First-principles data

| Compound | System | Theory | Remark | Result |
|---|---|---|---|---|
| Si(110), with one H on each top Si atom | etch step (*Si)(*SiH)2SiF + F2(g) → (*Si)(*SiH)SiF2 + *SiHF (F2 breaking the Si-Si chain bond), 1.25 nm² cell | rev-vdW-DF2//r2SCAN+rVV10 | not checked against measurements; the molecule's second half may instead land elsewhere or escape | reaction energy from separated reactants to product -6.63 eV |
| CH2C(O)CCHCHC(ads) → CHC(O)CCHCHC(ads) + H(ads) on the Rh(211) surface | - | r2SCAN+rVV10//rev-vdW-DF2 | the same calculation in rev-vdW-DF2 missed its lab check; the slab's lower magnetic state isn't used | forward barrier E_a,fwd, referenced to the adsorbed reactant 0.74 eV |
| the aqueous conversion of [Ce(HSO4)(H2O)7]²⁺ (square antiprismatic, doublet, ligand bound by 1 sulfuryl O, protonated at sulfuryl O) to [Ce(HSO4)(H2O)8]²⁺ (tricapped trigonal prismatic, doublet, ligand bound by 1 sulfuryl O, protonated at sulfuryl O) | balanced by liquid water; ligand, in any protonation state: sulfate | LC-ωPBE-D3(BJ)/SMD//B3LYP-D4 with no outer waters | not checked against measurements | ΔG⦵ at 25 °C 7.5 kJ mol⁻¹ |
| bare (100) face of W | one impact of a neutral 25 eV He atom, normal impact, in-plane distance from the aim point 0.70 Å for outermost-layer W and 1.64 Å for W at depth 1.5 Å, sample at 0 K, depths referenced to the topmost host atom, negative outward | r2SCAN molecular dynamics | one trajectory, not a mean | E_k(slab) after 0.4 fs 0.00 eV; E_k(slab) after 2.2 fs 0.00 eV; E_k(slab) after 4.1 fs 0.00 eV; E_k(slab) after 6 fs 0.00 eV; E_k(slab) after 8.1 fs 0.08 eV; E_k(slab) after 8.6 fs 0.18 eV |